We ran transition-state theory on optB88-vdW//r2SCAN+rVV10 on the reaction Ru(tmm)(CO)3 → Ru(tmm)(CO)2* + CO* (Ru(tmm)(CO)3 = tricarbonyl(trimethylenemethane)ruthenium) at a full inhibitor layer of 2,2,6,6-tetramethyl-3,5-heptanedione (enol) (bound by Hthd → C11H19O2* + ½ H2; 1.7 per nm²) on clean (100) surface of TiN (cell footprint 1.78 nm², gas pressure set to 10 Pa) (remark: not checked against measurements; from a constrained structure, not a true saddle; the product can fall back, so it assumes a further step that takes 1 s; with estimated vibrations) and found that its log10 of the net turnover frequency in s⁻¹ at 150 °C, neglecting competing reactions is -13.1, its log10 of the net turnover frequency in s⁻¹ at 250 °C, neglecting competing reactions is -13.2 and its log10 of the net turnover frequency in s⁻¹ at 350 °C, neglecting competing reactions is -13.3.
When the reaction [C6H5N]H* + HfCp(OMe)3 → [C6H5N]Hf(C5H5)(OMe)2* + MeOH (HfCp(OMe)3 = (cyclopentadienyl)trimethoxohafnium) at a full inhibitor layer of aniline (bound by aniline → C6H6N* + ½ H2; 5.4 per nm²), less one molecule per cell, on bare copper(111) (cell footprint 1.48 nm², gas pressure set to 10 Pa) is calculated with transition-state theory on rev-vdW-DF2//r2SCAN+rVV10 (remark: not checked against measurements; with estimated vibrations), the log10 of the net turnover frequency in s⁻¹ at 150 °C, neglecting competing reactions is -32.1, the log10 of the net turnover frequency in s⁻¹ at 250 °C, neglecting competing reactions is -26.5 and the log10 of the net turnover frequency in s⁻¹ at 350 °C, neglecting competing reactions is -22.8.